Formula, Case, Theory, Remark, Result
"clean Ge(111)-2x2, adatom model", "reaction Si2H6(g) → SiH3* + SiH3* (dissociative adsorption; SiH3 goes to the Ge adatom and SiH3 to the Ge rest atom) at an adatom and the nearest rest atom (bare Ge and bare Ge), surface supercell of 1.66 nm²", r2SCAN+rVV10, -, "Si-Ge distance at the transition state (a bond that the reaction forms, shorter of two) 2.69 Å; Si-Ge distance at the transition state (a bond that the reaction forms, longer of two) 2.80 Å; Si-Si distance at the transition state (a bond that the reaction breaks) 2.60 Å; lower bound on the transition state's imaginary frequency 261 cm-1"
densified amorphous SiO2, "one N2 molecule, at one cell's lowest site, centred 2.56 Å from the nearest atom of the undisturbed glass, closest contact N to O 2.74 Å", r2SCAN on r2SCAN+rVV10 geometries, not checked against measurements; the glass is a bond-switching model, "solution energy (from the free gas, negative if bound) 0.27 eV"